transition-state theory on HSE06-D3(BJ)//r2SCAN+rVV10 gives H2 adsorbed on Cu2O(100) with 5.6 bridging OH per nm² (a model of copper's native oxide), carrying the product of O-H* + RuCpEt(CO)2 → O-RuEt(CO)2* + CpH (1.43 nm² cell) (remark: not checked against measurements; the precursor's own reaction is doubtful) a log10 of the rate coefficient for molecular desorption in s⁻¹ at 150 °C of 12.9, a log10 of the rate coefficient for molecular desorption in s⁻¹ at 250 °C of 12.9, a log10 of the rate coefficient for molecular desorption in s⁻¹ at 350 °C of 12.9 and a log10 of the rate coefficient for molecular desorption in s⁻¹ at 450 °C of 12.8.
transition-state theory on optB88-vdW//r2SCAN+rVV10 predicts that (ethylcyclopentadienyl)(pyrrolyl)ruthenium adsorbed on a full inhibitor layer of acetylacetone (enol) (bound by Hacac → C5H7O2* + ½ H2; 3.4 per nm²) on clean TiN(100) (1.78 nm² of surface per supercell) (remark: not checked against measurements; its electronic state is in doubt; with estimated vibrations) has a log10 of the rate coefficient for molecular desorption in s⁻¹ at 150 °C of 10.6, a log10 of the rate coefficient for molecular desorption in s⁻¹ at 250 °C of 12.0 and a log10 of the rate coefficient for molecular desorption in s⁻¹ at 350 °C of 13.0.
transition-state theory on r2SCAN+rVV10 gives HfCl4 adsorbed on a full inhibitor layer of butanoic acid (bound by nPrCOOH + OH* → C4H7O2* + H2O; 5.0 per nm²) on a-HfO2 with a surface OH coverage of 6.7 per nm² (1.19 nm² of surface per supercell) (remark: not checked against measurements; one patch of a glass that a learned potential made; with estimated vibrations) a log10 of the rate coefficient for molecular desorption in s⁻¹ at 150 °C of 12.3.
transition-state theory on optB88-vdW//r2SCAN+rVV10 gives tricarbonyl(trimethylenemethane)ruthenium adsorbed on a full inhibitor layer of aniline (bound by aniline → C6H6N* + ½ H2; 4.0 per nm²) on Ru(0001) surface covered by a quarter monolayer of oxygen on hcp sites in a (2×2) pattern (1.76 nm² of surface per supercell) (remark: not checked against measurements; with estimated vibrations) a log10 of the rate coefficient for molecular desorption in s⁻¹ at 150 °C of 11.3 and a log10 of the rate coefficient for molecular desorption in s⁻¹ at 250 °C of 12.6.
transition-state theory on rev-vdW-DF2//r2SCAN+rVV10 gives bis(ethylcyclopentadienyl)ruthenium adsorbed on a full inhibitor layer of acetic acid (bound by AcOH → C2H3O2* + ½ H2; 6.8 per nm²), less one molecule per cell, on pristine Co(0001) (1.47 nm² of surface per supercell) (remark: not checked against measurements; with estimated vibrations) a log10 of the rate coefficient for molecular desorption in s⁻¹ at 150 °C of 12.5.
transition-state theory on r2SCAN+rVV10 gives bis(tert-butylimido)bis(dimethylamido)molybdenum adsorbed on a full inhibitor layer of butanethiol (bound by BuSH → C4H9S* + ½ H2; 6.1 per nm²), less one molecule per cell, on bare W(110) (1.48 nm² cell) (remark: not checked against measurements; the reference layer relaxed to a lower form; with estimated vibrations) a log10 of the rate coefficient for molecular desorption in s⁻¹ at 150 °C of 11.9.
transition-state theory on HSE06-D3(BJ)//r2SCAN+rVV10 predicts that tricarbonyl(trimethylenemethane)ruthenium adsorbed on a full inhibitor layer of (dimethylamino)trimethylsilane (bound by SiMe3(NMe2) + H* → SiC3H9* + C2H7N; 2.5 per nm²) on hydroxylated α-cristobalite SiO2(101) (4.9 single silanols/nm²) (1.63 nm² of surface per supercell) (remark: not checked against measurements; with estimated vibrations) has a log10 of the rate coefficient for molecular desorption in s⁻¹ at 150 °C of 12.8.
transition-state theory on r2SCAN+rVV10 predicts that bis(ethylcyclopentadienyl)ruthenium adsorbed on a full inhibitor layer of octylphosphonic acid (bound by OctPO3H2 + NH2* → PC8H18O3* + NH3; 4.3 per nm²) on NH2/NH-terminated amorphous Si3N4 (4.3 NH2/nm², 4.3 NH/nm²) (1.16 nm² of surface per supercell) (remark: not checked against measurements; one patch of a glass that a learned potential made; the slab has a lower form; with estimated vibrations) has a log10 of the rate coefficient for molecular desorption in s⁻¹ at 150 °C of 12.2.
transition-state theory on rev-vdW-DF2//r2SCAN+rVV10 predicts that bis(ethylcyclopentadienyl)ruthenium adsorbed on a full inhibitor layer of aniline (bound by aniline → C6H6N* + ½ H2; 3.9 per nm²), less one molecule per cell, on Mo(110)-(2×1)-O (0.5 ML, threefold hollow sites) (1.82 nm² of surface per supercell) (remark: not checked against measurements; with estimated vibrations) has a log10 of the rate coefficient for molecular desorption in s⁻¹ at 150 °C of 12.2.
transition-state theory on ωB97M-V//r2SCAN+rVV10 gives Mo(CO)6 adsorbed on rutile SnO2(110), hydroxylated (terminal OH: 4.7 nm⁻², bridging OH: 4.7 nm⁻²) (1.29 nm² of surface per supercell) (remark: not checked against measurements; sensitive to the slab's thickness) a log10 of the rate coefficient for molecular desorption in s⁻¹ at 150 °C of 12.4.
transition-state theory on HSE06-D3(BJ)//r2SCAN+rVV10 gives H2 adsorbed on amorphous MoO3 with 4.1 OH per nm² (a model of molybdenum's native oxide), carrying the product of O-H* + Ru(acac)2(CO)2 → O-Ru(acac)(CO)2* + Hacac (1.46 nm² of surface per supercell) (remark: not checked against measurements; one patch of a glass that a learned potential made; the precursor's own reaction is doubtful) a log10 of the rate coefficient for molecular desorption in s⁻¹ at 150 °C of 12.9, a log10 of the rate coefficient for molecular desorption in s⁻¹ at 250 °C of 12.8, a log10 of the rate coefficient for molecular desorption in s⁻¹ at 350 °C of 12.7 and a log10 of the rate coefficient for molecular desorption in s⁻¹ at 450 °C of 12.7.
transition-state theory on optB88-vdW//r2SCAN+rVV10 predicts that HfCl4 adsorbed on a full inhibitor layer of butanethiol (bound by BuSH → C4H9S* + ½ H2; 7.0 per nm²), less one molecule per cell, on bare Rh(111) (0.99 nm² cell) (remark: not checked against measurements; its electronic state is in doubt; r2SCAN+rVV10's magnetism here may be an artefact; the reference layer relaxed to a lower form; with estimated vibrations) has a log10 of the rate coefficient for molecular desorption in s⁻¹ at 150 °C of 11.6 and a log10 of the rate coefficient for molecular desorption in s⁻¹ at 250 °C of 12.6.
transition-state theory on HSE06-D3(BJ)//r2SCAN+rVV10 predicts that Si3H8 adsorbed on Si(110), with one H on each top Si atom (1.25 nm² cell) (remark: not checked against measurements) has a log10 of the rate coefficient for molecular desorption in s⁻¹ at 150 °C of 11.6, a log10 of the rate coefficient for molecular desorption in s⁻¹ at 250 °C of 12.5 and a log10 of the rate coefficient for molecular desorption in s⁻¹ at 350 °C of 13.1.
transition-state theory on rev-vdW-DF2//r2SCAN+rVV10 gives H2 adsorbed on disordered RuO2 layer on Ru(0001), with 3.8 OH per nm² (a model of ruthenium's native oxide), carrying the product of MoCl5 → MoCl4* + Cl* (1.57 nm² cell) (remark: not checked against measurements; a structure isn't fully relaxed; its electronic state is in doubt; one patch of a glass that a learned potential made; the precursor's own reaction is doubtful) a log10 of the rate coefficient for molecular desorption in s⁻¹ at 250 °C of 12.9, a log10 of the rate coefficient for molecular desorption in s⁻¹ at 350 °C of 12.8 and a log10 of the rate coefficient for molecular desorption in s⁻¹ at 450 °C of 12.8.
transition-state theory on rev-vdW-DF2//r2SCAN+rVV10 gives tricarbonyl(trimethylenemethane)ruthenium adsorbed on a full inhibitor layer of butyl(dimethylamino)dimethylsilane (bound by SiMe2(nBu)(NMe2) → SiC8H20N* + ½ H2; 1.3 per nm²) on pristine Cu(111) (1.48 nm² of surface per supercell) (remark: not checked against measurements; with estimated vibrations) a log10 of the rate coefficient for molecular desorption in s⁻¹ at 150 °C of 12.0.
transition-state theory on ωB97M-V//r2SCAN+rVV10 predicts that H2 adsorbed on a full inhibitor layer of ethanol (bound by EtOH + OH* → C2H5O* + H2O; 4.5 per nm²) on hydroxylated monoclinic ZrO2 (-111) surface with a bridging OH density of 4.5 nm⁻² (1.33 nm² of surface per supercell) (remark: r2SCAN+rVV10 missed its lab check on layers' densities and losses) has a log10 of the rate coefficient for molecular desorption in s⁻¹ at 150 °C of 12.8, a log10 of the rate coefficient for molecular desorption in s⁻¹ at 250 °C of 12.9, a log10 of the rate coefficient for molecular desorption in s⁻¹ at 350 °C of 13.0 and a log10 of the rate coefficient for molecular desorption in s⁻¹ at 450 °C of 13.1.